Simulation summary

crystal  symmetry  case  functional  remark  result  expt.
ordered Hf0.25Ti0.75Si  No. 6  -2% isotropic strain within the (001) plane  r2SCAN meta-GGA  -  maximum distance from Ti to its first-shell neighbors 2.840 Å; lattice strain Δd/d0 of the (001) planes 1.779 %  -
BaRuO2Se  No. 123  P = 15 GPa  PET-OMat-S (machine-learned potential)  -  volume per atom 15.9 Å³/atom  -
Ru3Pt  No. 25  +1.6% uniaxial strain parallel to [010]  DFT (PBEsol)  -  density of states within about 0.2 eV of the Fermi energy 1.091 states/eV per atom; average vF 3.903 10⁵ m/s; strain energy 5.192 meV per atom; applied uniaxial stress (σ > 0 for tension) 7.764 GPa  -
BaTiO2S  No. 6  -0.8% uniaxial strain parallel to [010]  DFT (PBE)  -  cell parameter a 4.920 Å; unit-cell parameter b 3.756 Å; c lattice constant 5.017 Å; theoretical density 4.464 g cm⁻³; mean distance to the closest neighbouring atom 2.111 Å; minimum distance from O to its nearest neighbors 1.742 Å  -
RuCuAg  No. 107  -  PET-OMAD-S (machine-learned potential)  -  E_form 0.38 eV atom⁻¹  -
ordered LaAg2Mg0.5Cd0.5  No. 123  -  PET-MAD-S 1.6 (machine-learned potential)  -  E_form -0.28 eV atom⁻¹  -
Cd3BeSe3Te  No. 156  -  DFT (PBE)  -  theoretical direct band gap 0.919 eV  -
elemental iron  No. 225  -  DFT (PBEsol)  doubtful  elastic constant C44 269.8 GPa; polycrystalline Poisson's ratio ν (Hill average) 0.250; aggregate compressional wave velocity VP 7.814 km/s; transverse sound velocity vt of the polycrystalline aggregate 4.510 km/s; Debye characteristic temperature from elastic data 695.3 K  Fe (Im-3m): Poisson's ratio 0.28 (welded), longitudinal speed of sound 5960 m/s (298 K, Armco iron), transverse speed of sound 3.22 km/s (soft iron); Fe (phase not stated): Debye temperature 477 K (from elastic constants, 0 K limit)